Calculated properties

orthorhombic LaRhSb (space group No. 62); r2SCAN meta-GGA; average Bader charge of La: 1.48 e; average Bader charge of Rh: -0.97 e; average Bader charge of Sb: -0.51 e
monoclinic NaLi(NO3)2 (space group No. 15); r2SCAN meta-GGA; electric field gradient V_zz at Na: 0.85 ×10²¹ V/m²; electric field gradient asymmetry η at the sodium nucleus: 0.46; absolute value of eQV_zz/h at the sodium nucleus: 2.14 MHz; highest nuclear quadrupole resonance frequency of sodium: 1.11 MHz; electric field gradient V_zz at Li: -0.025 ×10²¹ V/m²; electric field gradient asymmetry η at the lithium nucleus: 0.45
tetragonal Rb2NpO5 (space group No. 123); r2SCAN meta-GGA; cell volume per atom: 21.4 A^3/atom
hexagonal Ti5CSb3 (space group No. 193); r2SCAN meta-GGA; absorption cross section per unit volume of a small sphere in water from 400 to 700 nm: 13 μm²/μm³; absorption cross section per unit volume of a small sphere in water from 700 to 1350 nm: 5.3 μm²/μm³